First-principles data

1. LuPdGa2 in Cmcm, r2SCAN structure, axes a < c < b: r2SCAN + SOC + Boltzmann transport with a constant mean free path (remark: the same calculation in r2SCAN missed its lab check) low-field Hall coefficient R_0 for H ∥ a at T = 295 K 3.19 ×10⁻¹⁰ m³/C, ordinary R_H (B ∥ b, B → 0, 295 K) 5.74 ×10⁻¹⁰ m³/C, ordinary Hall coefficient R_0 in the low-field limit (T = 295 K, H ∥ c, negative for electrons) 3.33 ×10⁻¹⁰ m³/C, ordinary Hall effect (OHE) coefficient averaged over orientations at 295 K (weak field, negative for electrons) 4.08 ×10⁻¹⁰ m³/C
2. amorphous indium gallium zinc oxide with an atomic ratio of In:Ga:Zn = 1:4:1, In atom (neighbours O at 2.09, 2.11, 2.13, 2.17 and 2.22 Å; nearest metal Ga at 3.08 Å; 2.53 Å from the defect) at an O vacancy (charge +1; the missing O was bonded to 1 In and 3 Ga; nearest metals Ga at 1.8 Å, Ga at 2.1 Å, Ga at 2.5 Å, In at 2.5 Å and Ga at 3.2 Å): HSE06 on r2SCAN geometries (remark: a learned potential made the glass; this form is never the stable one in HSE06) s-orbital spin population in the atom's PAW sphere 0.001 electrons, atomic p spin population (PAW sphere) -0.001 electrons, d spin density integrated over the atom's PAW sphere 0.000 electrons
3. gas-phase dissociation Ga(C5Me5)Me2 → Ga(C5Me5)Me + CH3: B2GP-PLYP-D3(BJ)//ωB97X-D3(BJ) (remark: not checked against measurements) bond dissociation energy (BDE) at 0 K 3.02 eV
4. reaction H3PO4 + Ge(OH)3(NH2) → NH3 + P(O)(OH)2(OGe(OH)3) in water, undissociated molecules at 1 mol/L in pure water, no explicit solvent: DLPNO-CCSD(T)/CBS//B3LYP-D4 plus ωB97M-V/SMD solvation (remark: checked against only a few measurements) ΔG of reaction (25 °C) -15.1 kJ/mol
5. free-standing 2H-MoS2 monolayer with Pb at the S site: HSE06 (remark: a lower bound, as the guest's own compounds aren't counted; not checked against measurements) E_f (q = 0, Mo-rich, μ_Pb = μ(fcc Pb)) 1.18 eV, E_f (q = 0, S-rich, μ_Pb = μ(fcc Pb)) 2.64 eV
6. gaseous BH3(NHMe2)⁺, doublet, cation of: (dimethylamine)trihydridoboron: ωB97X-D3(BJ) highest spin population (Hirshfeld) on one monatomic H ligand of the B center 0.23, Hirshfeld spin population on the dimethylamine ligand 0.08
7. bare Cu(111), inhibitor layer of acetylacetone (enol) (bound by Hacac → C5H7O2* + ½ H2), 1.48 nm² cell: r2SCAN+rVV10 (remark: this method missed its lab check on layers' densities and losses) saturation coverage θ_sat (filled until no sites remain or further molecules gain over 0.5 eV less than the first) 2.7 molecules per nm²
8. a-InGaZnO4 cooled at a rate of 3 × 10¹² K/s, In atom (with a share of the trapped electrons; neighbours O at 2.13, 2.15, 2.18 and 2.53 Å; nearest metal In at 2.82 Å; 3.31 Å from the defect) at interstitial H (charge -1; as a hydroxyl; nearest metals In at 2.3 Å, Ga at 2.5 Å, In at 2.5 Å, Ga at 2.8 Å and Zn at 3.0 Å): r2SCAN (remark: not checked against measurements; a learned potential made the glass; metals trap two of the electrons, and in HSE06 such forms are almost never as stable as charge +1; without the cell's charged background, about 0.2 eV higher per unit of positive charge; with the core hole its sign may differ) initial-state In 1s core-level binding energy shift relative to the In average in the defect-free film 0.03 eV, In 1s BE shift (initial state only, same atom, defective minus pristine) 0.27 eV
9. reaction Mo((CH3)3CN)2(N(CH3)2)2* → Mo((CH3)3CN)2(CH3NCH2)(N(CH3)2)* + H* on Mo(110) precovered with 9.1 NH per nm², 1.75 nm² cell: r2SCAN+rVV10//rev-vdW-DF2 (remark: the same calculation in rev-vdW-DF2 missed its lab check on clean surfaces' barriers; it may split as it lands; the layer rearranges into a higher form than its reference, and a lower one may exist) E_a from the adsorbed reactant 0.40 eV
10. β-trisilicon tetranitride in P6_3/m, arsenic atom occupying a silicon lattice site, charge 0, spin 1/2, about Cs symmetry, nucleus: Si with 4 N at 1.68 to 1.73 Å, 3.02 Å from the atom with the most spin, mean of 2 alike: HSE06 (remark: this charge is never the stable one) atomic spin population (Voronoi partitioning) 0.023 electrons, s-orbital spin population in the atom's PAW sphere 0.002 electrons, PAW-sphere p spin population of the atom 0.006 electrons, d-projected spin magnetization within the atom's PAW sphere 0.008 electrons
11. diamond (carbon), tungsten interstitial, neutral, 1e20 defects/cm³: HSE06 (partly with r2SCAN force constants) + T-matrix and Boltzmann transport (remark: the same calculation in r2SCAN missed its lab check; from a small supercell, whose images affect the defect strongly) lattice thermal conductivity reduction at 300 K 86 %, additional thermal resistivity at 300 K 2.4 m K/kW
12. Si dangling bond (backed by two Ge and one Si) with added S near the interface of HfO2/SiO2 on Si0.75Ge0.25(001) strained to Si, 0.6 Å into the Si0.75Ge0.25 from interface 4, the lower (001) face of Si0.75Ge0.25 against SiO2: HSE06 (remark: one site in one model; this method missed its lab check) A_iso(33S) of the atom with the highest spin population, q = 0 6.6 MHz
13. GaCl3 on clean NiSi(010) (Pnma setting, b the shortest axis), coverage 0.89 per nm², intact: r2SCAN+rVV10 (remark: not checked against measurements; partly dissociated, with a bond stretched by over 18%; the thin slab distorts; counts from the monomer, though the vapour can be largely dimers; the surface is metastable, as it has a lower form; at best metastable, as a reacted form is lower in r2SCAN+rVV10) E_slab+ads − E_slab − E_ads,free -2.85 eV
14. clean (2×4)-reconstructed (001) surface of GaP with mixed dimers, reaction In(CH3)3(g) → In(CH3)2* + CH3* (dissociative adsorption; In(CH3)2 goes to the P atom and CH3 to the Ga atom) at the two atoms of one dimer (bare Ga and bare P), 2.36 nm² cell: r2SCAN+rVV10 difference in zero-point energy between the product and the separated reactants (product minus reactants) 0.05 eV
15. C2H4 adsorbed on bare C54-TiSi2(001), coverage 0.64 per nm², intact: RPBE (remark: the thin slab distorts; the surface is metastable, as it has a lower form) shortest C_ads–Si_surf bond distance 1.99 Å
16. bare buckled-dimer Ge(100), p(2×2) cell, following bromine adsorption to 3.1 × 10¹⁴ cm⁻², removal of one surface atom as GeBr(g), 1.28 nm² cell: r2SCAN+rVV10 (remark: not checked against measurements; an upper bound) removal energy of the most easily removed site found, with surface species providing any ligands 4.47 eV
17. polar orthorhombic (Pca21) HfO2 with Mg on 3.12% of the cation sites and compensating vacancies on 1.56% of the O sites, (111) film at -3% biaxial strain, one quasi-random Hf31MgO63 cell, uniform polarization reversal with oxygen crossing the cation planes, through Pbcm: PBEsol (remark: not checked against measurements) barrier height for polarization switching 138.9 meV per formula unit, energy of the switched state referenced to the as-built state, dopants staying on the same sites 1.0 meV per formula unit, ½ΔP on switching, c-axis component 65.3 μC/cm2
18. amorphous indium gallium zinc oxide with an atomic ratio of In:Ga:Zn = 1:3:6, O atom (bonded to 2 Ga and 1 Zn at 1.82 to 2.01 Å), defect-free, quenched sample 3: LAK on r2SCAN geometries (remark: such values missed their lab check; a learned potential made the glass) electric quadrupole coupling constant C_Q of the O-17 nucleus 4.40 MHz
19. otherwise H-covered 4H-SiC(000-1) with bilayer steps, reaction SiH3CH3(g) → SiH2CH3* + H* (dissociative adsorption; SiH2CH3 goes to the C atom and H to the Si atom) at an atom of a step's edge and a top atom bonded to it (bare Si and bare C), 2.62 nm² cell: r2SCAN+rVV10 change in activation energy on including ZPE, with the adsorbed state as the initial state 0.01 eV, zero-point energy correction to the transition-state energy relative to the separated reactants 0.05 eV, ZPE(adsorbed state before reaction) − ZPE(separated reactants) 0.04 eV, difference in zero-point energy between the product and the separated reactants (product minus reactants) 0.10 eV
20. OH-terminated SiO2(101) (α-cristobalite, single silanols, 4.9 OH nm⁻²), etch step (*O)3Si(CH3) + HF(g) + H2O(g) → (*O)2SiF(CH3) + *OH + H2O(g) (HF breaking the Si-O back bond, with H2O as the proton's relay), 1.63 nm² cell: RPBE//r2SCAN+rVV10 (remark: not checked against measurements; a better way to the gas may need less) E_des of the gaseous product 0.12 eV
21. cubic diindium trioxide, oxygen-silicon pair (O(i)–Si(In)), charge 0, spin 1/2, on the In site with 6 O at a mean 2.19 Å, about C1 symmetry, nucleus: O with 1 Si at 1.62 Å and 1 In at 2.47 Å, part of the defect, 2.09 Å from the atom with the most spin: r2SCAN on HSE06 geometries (remark: this charge is never the stable one) atomic spin population (Voronoi partitioning) 0.291 electrons
22. reaction H2O* + O* → 2 OH* on Ru(0001) precovered with 11.8 O per nm², 1.02 nm² cell: r2SCAN+rVV10//rev-vdW-DF2 (remark: not checked against measurements; the layer rearranges into a higher form than its reference, and a lower one may exist) reaction energy with each species adsorbed separately 0.25 eV
23. reaction Ni(cyclo[C(CHCH3)CHCHCHCH])(EtCp)* → Ni(EtCp)* + cyclo[C(CHCH3)CHCHCHCH]* on Al/Ni-terminated NiAl(110): harmonic transition-state theory on optB88-vdW//rev-vdW-DF2 (remark: the same calculation in rev-vdW-DF2 missed its lab check on barriers; no saddle, as the path falls straight to the products) base-10 logarithm of the forward reaction rate constant in s⁻¹ at 200 °C 11.6, base-10 logarithm of the forward reaction rate constant in s⁻¹ at 300 °C 11.9, base-10 logarithm of the forward reaction rate constant in s⁻¹ at 400 °C 12.1, 300 °C reverse rate constant per site at unit coverages, log10(k/s⁻¹) 1.0
24. gas-phase reaction ZrCp(OiPr)3 → ZrCp(OH)(OiPr)2 + propene: r2SCAN-D4//PBE0-D3(BJ) (remark: not checked against measurements) ΔH_rxn at 298 K 74.6 kJ/mol